Simulation summary

At the r2SCAN meta-GGA level, Al7 Ni5 Sc1 (space group Imm2, #44) shows an elastic constant (C11) of 281 GPa, an elastic constant (C12) of 83.0 GPa, an elastic constant (C13) of 63.5 GPa, an elastic constant (C22) of 295 GPa, an elastic constant (C23) of 63.4 GPa and an elastic constant (C33) of 320 GPa.

At the r2SCAN+rVV10 level, Ba2TeSe5 (space group Cm) shows a hole mass (along c) of 0.19 m_e, a hole mass (along b) of 0.27 m_e and a hole mass (normal to the bc plane) of 3.5 m_e.

According to r2SCAN meta-GGA, Ba12 Pd6 Sn1 (space group Im-3, #204) has a bulk over shear modulus of 1.74, a longitudinal sound speed of 2.45 km/s, a transverse sound speed of 1.40 km/s, a mean sound speed of 1.56 km/s, a Debye temperature of 137 K and a minimum lattice thermal conductivity of 0.25 W/(m K).

At the GW (G0W0@r2SCAN) level, Ga1 In3 O6 (space group Ia-3, #206) shows a calculated least direct gap of 3.15 eV, a quasiparticle weight at valence top of 0.77, a quasiparticle weight at conduction bottom of 0.84, a calculated band gap with spin-orbit coupling of 3.07 eV and a calculated least direct gap with spin-orbit coupling of 3.14 eV.

At the r2SCAN+U level, Mo2 O13 P3 (space group P-1, #2) shows a volume of 14.5 Å³/atom.

According to HSE06 hybrid DFT, C26H32N2O8 (space group P-1, #2) has a calculated least direct gap of 4.25 eV and a calculated band gap with spin-orbit coupling of 4.25 eV.

At the r2SCAN+rVV10 level, Tl2CdSiSe4 (space group I-42m) shows a calculated least direct gap with spin-orbit coupling of 0.83 eV.

According to r2SCAN+rVV10 shifted to the HSE06 gap, Cl8 K3 Mg1 Na3 (space group R-3m, #166) has an onset of direct absorption at 1 per μm of 6.50 eV, a calculated onset above band gap of 0.02 eV, an onset of direct absorption at 10 per μm of 7.31 eV, a direct absorption at 589 nm of 0.00 per μm and an efficiency of an ideal solar cell 0.5 μm thick by direct absorption of 0.0 %.

According to r2SCAN meta-GGA, CePt5 (space group P6/mmm) has a net magnetic moment of 0.00 μB/atom.

At the r2SCAN meta-GGA level, Ba4 Nb3 O12 Sr1 (space group Im-3m, #229) shows a unscreened plasma energy of free electrons of 1.58 eV, a lowest plasmon of 0.76 eV, a width of clear window above plasmon of 0.37 eV, a sunlight absorbed by an opaque piece of 86 %, a daylight through a 10 nm film of 95 % and a mean interband ε2 from 800 to 2500 nm of 0.59.

At the r2SCAN meta-GGA level, Ba2 Si1 Sn1 Zn2 (space group P-6m2, #187) shows a bulk modulus of 44 GPa.

At the r2SCAN meta-GGA level, BaScBSe4 (space group P21/m) shows a gap slope with pressure of -8.4 meV/GPa, a calculated gap slope with log volume of 0.36 eV, a calculated least direct gap slope with log volume of -0.78 eV and a hydrostatic bulk modulus of 43.1 GPa.